Computed values

[r2SCAN] Na8TiAs4 in No. 227, temperature: 300 K: κ_lat = 1.4 W/m·K, isotopically pure lattice thermal conductivity = 1.4 W/m·K, lattice thermal conductivity at a grain size of 100 nm = 1.1 W/m·K, lattice component of thermal diffusivity = 0.88 mm²/s, volumetric heat capacity at constant volume = 1.59 MJ/(m³ K), heat-capacity-weighted anharmonic linewidth (% of frequency) = 2.4
[r2SCAN] Sc2Zr3Fe2 in No. 12, temperature: 300 K (remark: metallic, and in good metals electrons carry most of the heat; the lattice part leaves out scattering by electrons, so may be too high): κ_lat (a axis) = 4.7 W/m·K, b-direction phonon thermal conductivity kph = 6.7 W/m·K, κ_lat (c axis) = 5.2 W/m·K